Calculated properties

With r2SCAN+rVV10, we obtain for tetragonal Pt2Ge in I4/mmm, no. 139 a net magnetization of 0.00 Bohr magnetons per atom.
Calculations on α-PbO2-type magnesium difluoride with HSE06 yield a calculated minimum direct energy gap of 9.66 eV. When MgF2 (P42/mnm) is measured, the band gap is 12.2 eV.